Within GGA-PBEsol, Ti3Co3Ge2Si (P-6) (+1.2% uniaxial strain along [1-100]) is found to have a density of states within about 0.2 eV of the Fermi level of 0.793 states/eV per atom, an energy relative to the unstrained cell of 1.364 meV/atom and a uniaxial stress, positive in tension of 2.713 GPa. aluminum orthotantalate (AlTaO<sub>4</sub>) (Cmmm) ((100) plane strained biaxially by +1%) was studied in GGA-PBE, where its lowest optical phonon at the zone centre (negative if imaginary) equals 56.18 cm⁻¹, its mean electronic relative permittivity equals 4.660 and its long-wavelength refractive index (mean over directions) equals 2.159.